Q: What does r2SCAN give for Li2BeTeBr2 in P3m1?
A: The net magnetic moment is 0.00 μB/atom.

Q: What does r2SCAN give for Cs2CaTe2 in Ibam?
A: The calculated band gap is 2.72 eV.